Task: estimate the r2SCAN+rVV10 result for one CO2 molecule in amorphous GeSe2 (at one cell's bottleneck, centred 2.28 Å from the nearest atom of the undisturbed glass, closest contact O to Se 3.00 Å, at the transition state) (remark: a learned potential made the glass).
Answer: harmonic wavenumber ν̃ of the highest-frequency guest mode in a rigid glass matrix 2390 cm⁻¹, 2nd highest harmonic frequency from the guest-only partial Hessian 1350 cm⁻¹, 3rd highest guest harmonic frequency in the frozen-host approximation 590 cm⁻¹, 4th highest harmonic frequency of the guest (host atoms fixed) 570 cm⁻¹, 5th highest harmonic frequency of the guest (host atoms fixed) 210 cm⁻¹ and 6th highest harmonic frequency of the guest (host atoms fixed) 140 cm⁻¹

Q: What does r2SCAN+rVV10 give for one CO2 molecule in amorphous-phase GeS<sub>2</sub> (at one cell's bottleneck, in a ring of 10 Ge and 10 S atoms, centred 2.76 Å from the nearest atom of the undisturbed glass, closest contact O to S 2.96 Å, at the transition state) (remark: a learned potential made the glass)?
A: The 7th highest harmonic frequency of the guest (host atoms fixed) is 110 cm⁻¹ and the 8th highest harmonic frequency of the guest (host atoms fixed) is 60 cm⁻¹.